Calculated properties

Q: What does HSE06 give for neutral antisite S on the Te sublattice (site 1 of 2) in Zn3STe2 (P6_3mc, hexagonal) (periodic cell with 36 atoms)?
A: The average outward displacement of the defect's nearest neighbors is -0.225 Å and the largest displacement of a host atom is 0.237 Å.

Q: What does PBEsol give for a neutral C monovacancy (6-fold site) in Y2FeC4 (Ibam, orthorhombic) (periodic cell with 28 atoms)?
A: The average outward displacement of the defect's nearest neighbors is -0.029 Å and the largest displacement of a host atom is 0.215 Å.

Task: estimate the r2SCAN result for a neutral Co monovacancy in CsCl-type CoFe (periodic cell with 32 atoms).
Answer: average outward displacement of the defect's nearest neighbors -0.069 Å and largest displacement of a host atom 0.069 Å

Task: estimate the r2SCAN result for a neutral V vacancy in K2VBr6 (Fm-3m) (36-atom cell).
Answer: average outward displacement of the defect's nearest neighbors 0.056 Å and largest displacement of a host atom 0.265 Å